Simulation summary

InAl2As3 [I-4m2] by SCAN -> volume 24.5 Å³/atom